Q: What does PET-OMat-S (machine-learned potential) give for Ni4ReY (#216)?
A: The enthalpy of formation is 0.0 eV/atom.

Q: What does MS1 give for Nb2PtS6 (#12) (remark: doubtful: it includes the strain energy of another functional's geometry)?
A: The enthalpy of formation is -0.7 eV/atom.

Task: estimate the DFT (PBEsol) result for SrPdCuAsSb (P4/nmm).
Answer: enthalpy of formation -0.7 eV/atom

Q: What does AM05 give for Ti2ZrBa3O9 (#164) (remark: doubtful: it includes the strain energy of another functional's geometry)?
A: The enthalpy of formation is -3.3 eV/atom.

Task: estimate the DFT (PBEsol) result for Al3Ir3NbTa2 (#38).
Answer: enthalpy of formation -0.6 eV/atom

Task: estimate the DFT (r2SCAN) result for AlLu3O (#221).
Answer: enthalpy of formation -1.4 eV/atom

Q: What does PBEsol+D3(BJ) give for As2STe2 (P2/m) (remark: doubtful: it includes the strain energy of another functional's geometry)?
A: The enthalpy of formation is 0.0 eV/atom.

Q: What does PET-OMAD-S (machine-learned potential) give for PbGa2Y3Ge (#8)?
A: The enthalpy of formation is -0.7 eV/atom.

Task: estimate the PET-OMat-S (machine-learned potential) result for Ni7PtCoMn3 (#25).
Answer: enthalpy of formation -0.1 eV/atom

Task: estimate the PET-OMat-S (machine-learned potential) result for Hf2N2Se (P63/mmc).
Answer: enthalpy of formation -1.7 eV/atom

Q: What does MACE-MPA-0 (machine-learned potential) give for Cu8Ni2IrRu (#139)?
A: The enthalpy of formation is 0.1 eV/atom.

Q: What does DFT (PBEsol) give for WZrGe (#129)?
A: The enthalpy of formation is -0.5 eV/atom.

Q: What does WC give for Ag4CuCo3 (#123) (remark: doubtful: it includes the strain energy of another functional's geometry)?
A: The enthalpy of formation is 0.4 eV/atom.

Q: What does hybrid DFT (HSE06) give for Hf4CoNi3Si4 (Pmm2)?
A: The enthalpy of formation is -0.4 eV/atom.

Task: estimate the optB88-vdW result for WSTe (#186).
Answer: enthalpy of formation -0.4 eV/atom

Task: estimate the DFT (r2SCAN) result for Mn2Au4Cu3 (C2/m).
Answer: enthalpy of formation -0.2 eV/atom

Q: What does RPA@r2SCAN give for GaZnTi (#194)?
A: The enthalpy of formation is -0.4 eV/atom.

Q: What does DFT (PBEsol) give for FeHf3 (#63)?
A: The enthalpy of formation is -0.2 eV/atom.

Q: What does PET-OMat-S (machine-learned potential) give for VTiHfN4 (#36)?
A: The enthalpy of formation is -1.4 eV/atom.

Q: What does HSE06+D3(BJ) give for C2H3HgClN (P21/m) (remark: doubtful: it includes the strain energy of another functional's geometry)?
A: The enthalpy of formation is 0.1 eV/atom.

Task: estimate the DFT (PBEsol) result for Cd2Pb3Se5 (#166).
Answer: enthalpy of formation -0.5 eV/atom

Task: estimate the vdW-DF-cx result for HgK4P2 (#166).
Answer: enthalpy of formation -0.5 eV/atom

Q: What does DFT (LDA) give for HfWTi2Si4 (Pmm2) (remark: doubtful: it includes the strain energy of another functional's geometry)?
A: The enthalpy of formation is -0.4 eV/atom.

Task: estimate the DFT (r2SCAN) result for Ag3W5 (#35).
Answer: enthalpy of formation 0.4 eV/atom